Computed values

r2SCAN run on PtLa2CaO6 [P2_1/c, monoclinic] finished: mean on site force constant (Ca) = 193 N/m, mean on site force constant (La) = 168 N/m, mean on site force constant (Pt) = 649 N/m, mean on site force constant (O) = 170 N/m
r2SCAN run on PbDyCuSe3 [Pnma] finished: mean on site force constant (Pb) = 32 N/m, mean on site force constant (Dy) = 111 N/m, mean on site force constant (Cu) = 55 N/m, mean on site force constant (Se) = 91 N/m
r2SCAN run on Ho2Na2B2TeO10 [P2_1/c, monoclinic] finished: mean on site force constant (Na) = 43 N/m, mean on site force constant (Ho) = 263 N/m, mean on site force constant (B) = 623 N/m, mean on site force constant (Te) = 768 N/m, mean on site force constant (O) = 290 N/m
r2SCAN run on pyrochlore La2Hf2O7 [Fd-3m] finished: mean on site force constant (La) = 187 N/m, mean on site force constant (Hf) = 344 N/m, mean on site force constant (O) = 178 N/m
r²SCAN+U run on MnCrP2O8 [P2_1/m, monoclinic] finished: mean on site force constant (Mn) = 311 N/m, mean on site force constant (Cr) = 340 N/m, mean on site force constant (P) = 972 N/m, mean on site force constant (O) = 354 N/m
r2SCAN run on RbSbBrF3 [P-1, triclinic] finished: mean on site force constant (Rb) = 31 N/m, mean on site force constant (Sb) = 309 N/m, mean on site force constant (Br) = 33 N/m, mean on site force constant (F) = 112 N/m
r2SCAN run on SnRhTi [Cm, monoclinic] finished: mean on site force constant (Ti) = 144 N/m, mean on site force constant (Rh) = 172 N/m, mean on site force constant (Sn) = 177 N/m
r2SCAN run on Li3ScB2O6 [P2_1/c, monoclinic] finished: mean on site force constant (Li) = 72 N/m, mean on site force constant (Sc) = 276 N/m, mean on site force constant (B) = 617 N/m, mean on site force constant (O) = 321 N/m